Calculated properties

HfZrGe2O8 [#82], nitrogen-for-oxygen substitution (NO) (site 2 of 2), 1 out of 16 by DFT (LDA) -> net spin magnetization integrated over the cell 1 Bohr magnetons, largest local magnetic moment (spin contribution) 0.726 Bohr magnetons
W2Mo (010) surface [#69], 9.0 Å slab by DFT-PBE -> γ_surf 3.1 J m⁻²